DFT results

crystal & space group & method & absorption threshold for vertical transitions at α = 1 μm⁻¹ [eV] & computed absorption edge offset above E$_{g}$ [eV] & absorption threshold for vertical transitions at α = 10 μm⁻¹ [eV] & linear absorption coefficient (direct transitions, 589 nm) [per μm] & ideal solar conversion efficiency of a 0.5 micron thick PV cell without phonon-assisted absorption [%] \\
\hline
Sn$_{3}$F$_{8}$ & P2$_{1}$/c, #14 & r²SCAN+rVV10 shifted to the HSE06 gap & 4.70 & 0.20 & 4.85 & 0.00 & 0.0 \\
Ba$_{2}$Co(SeO$_{3}$)$_{2}$Cl$_{2}$ & Pnnm, #58 & r²SCAN+U shifted to the HSE06 gap & 5.24 & 0.39 & 5.96 & 0.00 & 0.0 \\
LaCeN2I & P21/m & r²SCAN+rVV10 shifted to the HSE06 gap & 2.81 & 0.19 & 3.00 & 0.00 & 6.5 \\
FeBr$_{2}$·4H$_{2}$O & P2$_{1}$/c, #14 & r²SCAN+U+rVV10 shifted to the HSE06 gap & 5.62 & 1.47 & 5.91 & 0.00 & 0.0 \\